DFT results

Q: What does LDA give for tetragonal (P42/nmc) Hf0.5Zr0.5O2 with Sc on 6.25% of the cation sites and compensating vacancies on 1.56% of the O sites (clamped to the polar phase's (111) plane at -2% biaxial strain, in its own lowest orientation, one quasi-random Hf15Zr15Sc2O63 cell) (remark: not checked against measurements)?
A: The ε_∞ (mean) is 5.36.